DFT results

Calculations on a freestanding 1.19-nm-thick (110)-oriented thin film of ZrSi2 (zirconium disilicide) (space group No. 63) (20 atomic layers, both faces Si-terminated and cut 0.37 Å above the next Si layer) with PBEsol on rescaled r2SCAN geometries yield a N(EF) of 0.291 states/(eV atom).